Pb8SSe3Te4 (R-3m), As substituting for Te (site 1 of 2), 1 in 8; DFT-r2SCAN; unit-cell parameter a 8.894 Å; unit cell dimension c 21.83 Å; avg. dopant–NN distance (6 neighbors) 3.042 Å; change in average atomic volume -1.641 %